Computed values

Q: What does r2SCAN and r2SCAN+rVV10 give for Ba4OCl6 (P63mc, hexagonal) (remark: signs depend on the cell's orientation)?
A: The linear EO (Pockels) coefficient r13 is -0.50 pm/V, the linear EO (Pockels) coefficient r33 is -0.38 pm/V and the linear EO (Pockels) coefficient r51 is -0.25 pm/V.